First-principles data

Compound  Space group  Case  Functional  Remark  Result
NH/CoAl(110), Al/Co-terminated surface  -  simulation cell of 0.91 nm² in the surface plane  optB88-vdW//rev-vdW-DF2  not checked against measurements  mean formation energy per adsorbate at 1.1 per nm², against NH3(g) and H2(g) -0.55 eV; mean formation energy per adsorbate at 4.4 per nm², against NH3(g) and H2(g) -0.61 eV; mean formation energy per adsorbate at 6.6 per nm², against NH3(g) and H2(g) -0.56 eV; mean formation energy per adsorbate at 8.8 per nm², against NH3(g) and H2(g) -0.45 eV; mean formation energy per adsorbate at 14.3 per nm², against NH3(g) and H2(g) 0.12 eV
electron-attachment-induced fragmentation of vapor-phase Si(O)HBr into SiHBr⁻ and neutral O  -  -  ωB97M-V//ωB97X-D3(BJ)  not checked against measurements  thermodynamic threshold energy at 0 K 4.72 eV
gaseous WHF3  -  -  r2SCAN-D4//PBE0-D3(BJ)  -  broken-symmetry singlet–triplet energy difference, E(BS singlet) − E(triplet) 34.1 kJ/mol
loss of one H atom from adsorbed Ru(CH2CHCH2) to the Ru(0001) surface, leaving Ru(CH2CCH2)* and H*  -  -  RPBE//rev-vdW-DF2  this method puts whole depositions too far uphill  ΔrE for separately adsorbed species 0.49 eV
polar orthorhombic (Pca21) ZrO2 with Ta on 12.5% of the cation sites and N on 6.25% of the anion sites  -  stress-free, one quasi-random Zr28Ta4O60N4 cell, single domain, axis 1 the long one and 3 along the polarization as counted from fluorite  DFT-LDA  not checked against measurements  piezoelectric strain coefficient d33 -2.4 pm/V; piezoelectric strain coefficient d31 -1.5 pm/V; piezoelectric strain coefficient d32 -2.7 pm/V; piezoelectric strain coefficient d15 -2.9 pm/V; piezoelectric strain coefficient d24 9.6 pm/V; d33,f of a substrate-clamped film along the c axis -3.86 pm/V
the aqueous cleavage of the B-N bond of B(OH)2-NHSiH3 (a cluster model of SiBN) by OH⁻  -  3 further explicit waters, etchant at 1 mol/L, associative path  r2SCAN-D4/SMD//B3LYP-D4  this method missed its lab check  G_rel of the product complex (25 °C, reference: infinitely separated reactants) -22.9 kJ/mol
LiAl  Fd-3m  interstitial Li  RPBE  the same calculation in r2SCAN missed its lab check on diffusion in compounds  migration barrier 0.11 eV
ruthenium aluminide  Pm-3m, cubic  slip along [001] on the (110) plane, stretched by 3% perpendicular to the plane, with the work term for that constant stress included  r²SCAN  not checked against measurements; this method probably overstates the magnetism  unstable stacking fault energy γ_usf with relaxation only normal to the slip plane 793 mJ/m²; fractional slip displacement at the energy maximum, relaxed only along the plane normal 0.38; maximum restoring stress, relaxation along the plane normal only 13.43 GPa
non-crystalline In–Ga–Zn oxide with [In]:[Ga]:[Zn] = 2:3:1  -  Ga atom (neighbours O at 1.83, 1.83 and 1.94 Å; nearest metal Ga at 2.75 Å; 1.85 Å from the defect) with the most spin in its sphere at an O vacancy (charge +1; the missing O was bonded to 2 Ga and 1 Zn; nearest metals Ga at 1.8 Å, Ga at 1.8 Å, Zn at 2.7 Å, Ga at 3.5 Å and Zn at 3.5 Å)  HSE06 on r2SCAN geometries  not checked against measurements; a learned potential made the glass; this method's Ga and In couplings were 30 to 70% too small in two measured radicals; the isotropic part lacks core polarization; this form is never the stable one in HSE06  ⁶⁹Ga isotropic HFC constant 818 MHz; principal value of A(⁶⁹Ga) with the smallest magnitude 751 MHz; ⁶⁹Ga HFC tensor principal value of intermediate magnitude 758 MHz; ⁶⁹Ga hyperfine principal value (largest in magnitude) 945 MHz
clean (111) facet of Cu  -  reaction Ru(tmm)(CO)3 → Ru(tmm)(CO)2* + CO* (Ru(tmm)(CO)3 = tricarbonyl(trimethylenemethane)ruthenium) at a full inhibitor layer of 1-octanethiol (bound by OctSH → C8H17S* + ½ H2; 6.1 per nm²), less one molecule per cell,, lateral cell area: 1.48 nm²  r2SCAN+rVV10  an unconfirmed saddle; the inhibitors move aside, over an unknown barrier  reacting Ru-C distance at the transition state 3.08 angstrom; reacting Ru-Cu distance at the transition state 2.93 angstrom; reacting C-Cu distance at the transition state 1.89 angstrom
gaseous SnCl2(NCMe)⁺  -  doublet, cation of: (acetonitrile)dichlorotin  ωB97X-D3(BJ)  -  center–ligand internuclear distance R(Sn–Cl) 2.277 angstrom; Sn–N distance 2.198 angstrom; ∠Cl–Sn–Cl 115 °; bond angle ∠(Cl–Sn–N) 98 °
elementary step Al(Me-amd)(C2H5)2* → Al(C2H5)2* + Me-amd* on the Al/Rh-terminated RhAl (110) facet  -  Me-amd: N,N'-dimethylacetamidinate  harmonic transition-state theory on rev-vdW-DF2  this method missed its lab check on barriers; only an estimate, as no saddle converged  200 °C forward rate constant, log10(k/s⁻¹) 11.1; 300 °C forward rate constant, log10(k/s⁻¹) 11.3; 400 °C forward rate constant, log10(k/s⁻¹) 11.6; log10 of the backward rate constant in site⁻¹ s⁻¹ at 300 °C and unit coverages 11.2; log10 of the reactive sticking coefficient at 300 °C 0.0
surface reaction WOCl4* + Zn* ⟶ WOCl3* + ZnCl* on the W(110) slab  -  -  optB88-vdW//rev-vdW-DF2  this method puts whole depositions too far uphill  ΔrE for separately adsorbed species -0.76 eV
dissociation of an adsorbed C6 chain into CCCCC* and C* on the Si-terminated Mo3Si(110) surface  -  chain-C6: a chain of bare carbon atoms  rev-vdW-DF2  not checked against measurements  ΔrE for separately adsorbed species 0.52 eV
Sc at the Σ5 (210)[001] symmetric tilt grain boundary of Rh (fcc)  -  substitutional solute on the Rh site, 1.24 atoms nm⁻²  r2SCAN + Landauer transport  this method missed its lab check on pure metals' clean boundaries; may not be converged  solute-induced increase in specific grain boundary resistance 0.064 fΩ m²; RA product 0.373 fΩ m²; average reflection probability R 46.8 %; specific Landauer conductance (per unit area) 1.254 ×10¹⁵ S/m²
two-atom system of uncharged B and Hg in free space  -  state: lowest found, energy reference: free atoms  scalar-relativistic PBE0  not checked against measurements  V(r = 1.8 Å) 0.738 eV; V(r = 2 Å) -0.109 eV; V(r = 2.2 Å) -0.369 eV